Computed values

- free-standing brookite TiO2(111) slab with 3 cation layers, indexed on a 9.2 × 5.4 × 5.1 Å cell, bare: r2SCAN+rVV10 (remark: the same calculation in HSE06 missed its lab check; the k-mesh can miss a band edge) mean bulk-based ionization potential (IP) of the top and bottom surfaces 7.47 eV
- freestanding HfO2 membrane with (100) faces and 6 cation layers, derived from the polar oIII polymorph (Pca2_1), polar axis c, with 2 × (O replaced by 2 F) on each face per 25 Å² cell: r2SCAN+rVV10 (remark: not checked against measurements; the k-mesh can miss a band edge) two-surface average ionization energy (IE) 9.57 eV, electron affinity averaged over both surfaces 4.48 eV, calculated band gap (counting any surface states) 5.09 eV
- a free-standing (001) film of 6 cation layers cut from monoclinic (P21/c) Hf0.5Zr0.5O2, Hf and Zr in alternate planes, with 4 H2O taken up on each face per 27 Å² cell: r2SCAN+rVV10 (remark: not checked against measurements; some molecules are loosely bound and turn easily; sensitive to the arrangement of H; the k-mesh can miss a band edge) ionisation potential referenced to the higher of the two faces' vacuum levels 6.83 eV, ionisation energy I measured to the lower of the slab's two vacuum levels 5.40 eV, electron affinity of the surface with the higher vacuum level 2.38 eV, electron affinity (E_vac − E_C), lower-E_vac surface 0.94 eV, calculated band gap (counting any surface states) 4.45 eV
- a free-standing (001) film of 2 cation layers cut from non-polar orthorhombic (Pbcn) ZrO2, indexed on a 5.0 × 5.6 × 5.2 Å cell, bare: r2SCAN+rVV10 (remark: not checked against measurements; the Pbcn crystal isn't quite a minimum; the film left that phase as it relaxed, and what it became depends on the search; the k-mesh can miss a band edge) two-surface average ionization energy (IE) 7.13 eV, electron affinity averaged over both surfaces 2.62 eV, calculated band gap (counting any surface states) 4.51 eV
- isolated AlN(10-10) slab of 4 cation planes built from the P6_3mc wurtzite phase, bare: one-shot HSE06 on r2SCAN+rVV10 orbitals and geometries (remark: not checked against measurements; the k-mesh can miss a band edge) two-surface average ionization energy (IE) 6.46 eV, electron affinity averaged over both surfaces 2.58 eV, calculated band gap (counting any surface states) 3.89 eV
- β-Ga2O3 film (C2/m phase, (100) orientation, free-standing, 6 cation layers), indexed on a 12.2 × 3.0 × 5.8 Å cell, 2×1 cell, with 2 HCl taken up on each face per 35 Å² cell: one-shot HSE06 on r2SCAN+rVV10 orbitals and geometries (remark: not checked against measurements; sensitive to the arrangement of H; the k-mesh can miss a band edge) two-surface average ionization energy (IE) 8.38 eV, electron affinity averaged over both surfaces 4.38 eV, calculated band gap (counting any surface states) 4.00 eV